Simulation summary

calcium technetium nitride (Ca4TcN5) (space group I4, #79) was studied in HSE06, where its theoretical Eg equals 1.9 eV.
Within r2SCAN, manganese platinum arsenide (MnPt5As) (space group P4/mmm, #123) is found to have a resistivity × MFP, worst axis of 14.3 ×10⁻¹⁶ Ω m² and a current spin polarisation P of 36 %.
Y3P2Te (space group P63/mmc, #194) was studied in r2SCAN+rVV10, where its principal component of the electric field gradient at the phosphorus site equals 0.66 ×10²¹ V/m², its P-site field-gradient asymmetry parameter equals 0.00, its principal component of the electric field gradient at the tellurium site equals 5.31 ×10²¹ V/m² and its Te-site field-gradient asymmetry parameter equals 0.00.
Within r2SCAN, strontium magnesium iridium oxide (Sr3MgIr2O9) (space group P-3m1, #164) is found to have an incompressibility of 159 GPa.
strontium aluminum germanide (SrAlGe) (space group P63/mmc, #194) was studied in r2SCAN, where its Re(ε) at 633 nm equals 11 and its optical dielectric constant (imaginary part, 633 nm) equals 10.
Within r2SCAN, HfCo4Au (space group F-43m) is found to have a free-carrier plasma energy without interband screening of 3.86 eV, a lowest volume plasmon energy Ep of 13.54 eV, a Q_LSP (−ε′/ε″) at 633 nm of 0.18, an αs (opaque sample) of 38 %, a fraction of daylight transmitted by a 10-nm-thick film of 24 % and a mean imaginary dielectric constant ε₂ due to interband transitions at wavelengths of 800 to 2500 nm of 53.
Within r2SCAN+rVV10, Sr6Au2Zn intermetallic (space group Fmmm, #69) is found to have a mean Bader basin volume V_Bader of Sr of 29.8 Å³, a mean Bader basin volume V_Bader of Au of 47.4 Å³ and a mean Bader basin volume V_Bader of Zn of 46.7 Å³.
Within r2SCAN, Ti8IrPd3 intermetallic (space group P4/mmm, #123) is found to have an intraband plasma frequency of 3.95 eV, an rms electron group velocity at EF of 4.10 ×10⁵ m/s, a ρλ of 13.4 ×10⁻¹⁶ Ω m², a lowest Drude plasma frequency of 2.61 eV, a maximum plasma frequency of 4.47 eV and a ρ × λ (best axis) of 10.5 ×10⁻¹⁶ Ω m².
strontium vanadium oxide (SrVO3) (space group P-1, #2) was studied in r2SCAN+U shifted to the HSE06 gap, where its photon energy at which the direct absorption coefficient reaches 1 μm⁻¹ equals 3.34 eV, its theoretical absorption onset energy minus bandgap equals 0.08 eV, its photon energy at which the direct absorption coefficient reaches 10 μm⁻¹ equals 5.36 eV, its direct absorption coefficient at 589 nm equals 0.00 per μm and its limiting efficiency of a 0.5-micrometre-thick solar cell based on the direct absorption spectrum equals 1.7 %.
Within r2SCAN, ordered Ba1.5Ca0.5Ag (space group C2/m, #12) is found to have a Ba 5p orbital occupancy per atom of 6.0, an EF-referenced center of mass of the occupied Ba 5p partial DOS of -14.61 eV, an Ag 4d orbital occupancy per atom of 9.9 and an EF-referenced center of mass of the occupied Ag 4d partial DOS of -5.07 eV.
Within r2SCAN+rVV10, barium lanthanum sulfide (Ba5La3S8) (space group R-3m, #166) is found to have a mean Bader basin volume V_Bader of Ba of 27.3 Å³, a mean Bader basin volume V_Bader of La of 23.1 Å³ and a mean Bader basin volume V_Bader of S of 32.8 Å³.
FrLa(SeO4)2 (space group P-3) was studied in r2SCAN, where its effective mass of conduction electrons within the a–b plane equals 0.73 m0 and its electron effective mass me* along the c direction equals 0.67 m0.